We ran r²SCAN+rVV10 on the etch step (*NH)3SiF + HF(g) + HF(g) → (*NH)2SiF2 + *NH2 + HF(g) (HF breaking the Si-N back bond, with a second HF as the proton's relay; NH in place of three of the site's O neighbours) on α-cristobalite SiO2(101) with 4.9 single silanols per nm² (1.63 nm² cell) (remark: this method missed its lab check on barriers; a higher saddle may lie on the way; the saddle covers only a later part of the step) and found that its Ea from the adsorbed state is 0.44 eV and its ETS − E_separated reactants is -0.77 eV.